Computed values

At the r²SCAN level, a Ga atom (with a share of the trapped electrons; neighbours O at 1.88, 1.91, 1.95 and 2.11 Å; nearest metal Ga at 2.49 Å; 2.09 Å from the defect) at an O vacancy holding one H (charge -1; as H on metal; the missing O was bonded to 2 In and 2 Ga; nearest metals In at 1.9 Å, Ga at 2.1 Å, In at 2.2 Å, Ga at 2.3 Å and Ga at 3.4 Å) in amorphous In-Ga oxide (In:Ga = 2:1) (remark: such values missed their lab check; a learned potential made the glass; it may ionize in a larger cell; metals trap two of the electrons, and in HSE06 such forms are almost never as stable as charge +1; includes a lasting rearrangement of the glass) shows a quadrupole coupling C_Q of ⁷¹Ga of -16.3 MHz and a field-gradient asymmetry η of 0.71.

According to HSE06 on r2SCAN geometries, a Ga atom (with a share of the trapped electrons; neighbours O at 1.92, 2.01, 2.04 and 2.11 Å; nearest metal Zn at 2.73 Å; 1.56 Å from the defect) at an O vacancy (charge 0; the missing O was bonded to 2 Ga and 1 Zn; nearest metals Ga at 1.6 Å, Zn at 1.7 Å, Ga at 2.2 Å, Ga at 2.6 Å and In at 3.3 Å) in amorphous In-Ga-Zn oxide (In:Ga:Zn = 1:4:1) (remark: such values missed their lab check; a learned potential made the glass) has a quadrupole coupling C_Q of ⁷¹Ga of -17.5 MHz and a field-gradient asymmetry η of 0.42.